First-principles data

## TaMo3Se8 [Pm]
GGA-PBEsol results
DOS within ~0.4 eV of E_F: 0.342 states/eV per atom

## A15 Mo3Ge [Pm-3n], Rh-for-Mo substitution (RhMo), 1 in 24
HSE results
DOS within ~0.4 eV of E_F: 0.435 states/eV per atom